GGA-PBEsol predicts that CoZnSi2As2 (#160) has a heat of formation of 0.0 eV/atom.

SevenNet-0+D3(BJ) (machine-learned potential) gives stishovite (SiO2) a heat of formation of -2.8 eV/atom. In the lab, it shows a formation enthalpy of -874.4 kJ/mol (stishovite, 298 K).

LDA gives Pt4Ge3Si3 (#187) (remark: doubtful: it includes the strain energy of another functional's geometry) a heat of formation of -0.4 eV/atom.

MACE-MPA-0 (machine-learned potential) gives NbVC (#156) a heat of formation of -0.5 eV/atom.

GGA-PBE predicts that WSn2S6 (P-3m1) (remark: doubtful: it includes the strain energy of another functional's geometry) has a heat of formation of -0.3 eV/atom.

revPBE gives Sn4Ge3Si5 (#8) a heat of formation of 0.2 eV/atom.

revPBE predicts that Cs2NaAlH6 (#225) has a heat of formation of -0.2 eV/atom.

GGA-PBE predicts that K2TaNbO6 (#225) (remark: doubtful: it includes the strain energy of another functional's geometry) has a heat of formation of -2.6 eV/atom.

PET-OMat-S (machine-learned potential) predicts that Cs2SeBr6 (#225) has a heat of formation of -1.1 eV/atom.

TPSS gives Mg2Y (#194) (remark: doubtful: it includes the strain energy of another functional's geometry) a heat of formation of 0.0 eV/atom.

MACE-MPA-0 (machine-learned potential) predicts that Bi3Ta3Te4Se2 (#156) (remark: doubtful: it includes the strain energy of another functional's geometry) has a heat of formation of 0.0 eV/atom.

GGA-PBEsol gives Sn2OF5 (#12) a heat of formation of -2.3 eV/atom.